| formula | system | functional | remark | energy change from the stoichiometric interface (relative to O2 and N2 at 0 K, uncorrected) [eV per O replaced] |
|---|---|---|---|---|
| zero-bias MIM junction of FE Hf<sub>0.5</sub>Zr<sub>0.5</sub>O<sub>2</sub>(111) (Pca2_1) with Ru(0001) on both sides | 6 cation planes thick, ordered alloy, hcp Ru strained to fit the film, abrupt single-domain model, polarization counted from cubic fluorite, with 1/2 O removed and 1/2 N added for each outermost cation at its top interface, polarized toward the top interface | r²SCAN+rVV10 | not checked against measurements; includes any change in the interface's reconstruction | 2.02 |
| zero-bias MIM junction of FE Hf<sub>0.5</sub>Zr<sub>0.5</sub>O<sub>2</sub>(001) (Pca2_1) with W(110) on both sides | 8 cation planes thick, ordered alloy, bcc W strained to fit the film, abrupt single-domain model, polarization counted from cubic fluorite, with 1/2 O removed and 1/2 N added for each outermost cation at its top interface, polarized away from the top interface | PBEsol on r²SCAN+rVV10 geometries | not checked against measurements; includes any change in the interface's reconstruction | 1.82 |